With ωB97M-V without VV10//ωB97X-D3(BJ), we obtain for gaseous ZnCl2(NH3) (name: amminedichlorozinc) a μ of 6.17 D.
Calculations on a P_Si center in sinoite (Si2N2O) (charge -2, spin 1/2, about C1 symmetry, nucleus: Si with 1 O at 1.62 Å and 3 N at 1.72 to 1.74 Å, 2.74 Å from the atom with the most spin) with r²SCAN on HSE06 geometries (remark: this charge is never the stable one) yield a Voronoi atomic spin population ρ of 0.006 electrons.
Calculations on an As_Al center in α-Al2O3 with DD-RSH-CAM (remark: a further charge may be stable) yield a maximum stable charge state of 2 e and a q_min (lowest stable charge state) of -4 e.
With r²SCAN, we obtain for Yb-substituted polar orthorhombic HfO2 with Yb on 12.5% of cation sites and 3.12% of the O sites vacant to compensate it (fully relaxed, single Hf28Yb4O62 SQS) (remark: not checked against measurements; 4f levels left out) a calculated VBM–CBM gap (counting any defect levels) of 4.34 eV.